## O_i near the SiO₂/Al₀.₂₅Ga₀.₇₅N interface, both polar faces of Al₀.₂₅Ga₀.₇₅N, 0.5 Å into the amorphous SiO2 from interface 2, the N face, (000-1), of Al0.25Ga0.75N against SiO2, bonded to 1 Ga + 1 Si at charge +2, bonded to 1 Ga + 1 Si at charge -2
HISS results
remark: one site in one model; includes a wider rearrangement of the stack; the defect moves or rebonds away from this site; not converged with the cell's size; the same calculation in HSE06 missed its lab check
(+2/+1) charge transition level above the VBM of Al₀.₂₅Ga₀.₇₅N: 0.53 eV

## •N≡Si2Ga dangling bond with an added F, near the interface of Si₃N₄ on polar-face Al₀.₂₅Ga₀.₇₅N, a-Si₃N₄, 1.1 Å from interface 1 on metal-polar Al₀.₂₅Ga₀.₇₅N(0001)
r²SCAN results
remark: one site in one model; one charge is only metastable; the glass itself may hold the carrier; a lower structure may be missing; a nearby site is lower; a lower state of another sort isn't counted; the carrier is trapped on other atoms nearby; the same calculation in HSE06 missed its lab check
(+1/0) charge transition level above the VBM of Al₀.₂₅Ga₀.₇₅N: 0.50 eV